DFT results

We ran DFT-PBEsol on Co4IrNiAl2 (space group Cmmm) and found that its magnetic moment is 0.3 μ_B/atom.
We ran r2SCAN+SOC on FeIrPt6 (space group I4/mmm) (+2% biaxial strain in the (001) plane) and found that its magnetic moment is 0.6 μ_B/atom.
We ran mBEEF on ZrV$_2$Se$_4$Te$_2$ (space group P3m1, No. 156) (AFM, alternating (10-10) planes) and found that its magnetic moment is 0.0 μ_B/atom.
When HfMn$_2$Sb$_2$ (space group I4/mmm, No. 139) is calculated with DFT-PBEsol, the magnetic moment is 1.2 μ_B/atom.
We ran DFT-PBEsol on SrNi$_4$O$_8$ (space group R-3m, No. 166) and found that its magnetic moment is 0.1 μ_B/atom.
We ran mTASK on MnOsSi$_2$ (space group P2$_1$, No. 4) and found that its magnetic moment is 0.8 μ_B/atom.
When CoPt2Cu3 (space group Pmmm) (+1.5% biaxial strain in the (001) plane) is calculated with r2SCAN-L, the magnetic moment is 0.4 μ_B/atom.
When Cs$_2$MnF$_6$ (space group P-3m1, No. 164) (under biaxial strain of +2% in the (0001) plane) is calculated with hybrid DFT (HSE06), the magnetic moment is 0.3 μ_B/atom.
We ran PBEsol+U on EuCuTeF (space group P4/nmm) and found that its magnetic moment is 1.7 μ_B/atom.
We ran mBEEF on FeBr$_3$ (space group R-3, No. 148) (at 1 GPa) and found that its magnetic moment is 0.0 μ_B/atom.
When rock-salt TbTe (under biaxial strain of +2% in the (110) plane) is calculated with LDA (VWN), the magnetic moment is 2.8 μ_B/atom.
When LaMn$_2$GeSi (space group I4mm, No. 107) (under biaxial strain of +0.5% in the (001) plane) is calculated with WC, the magnetic moment is 0.7 μ_B/atom.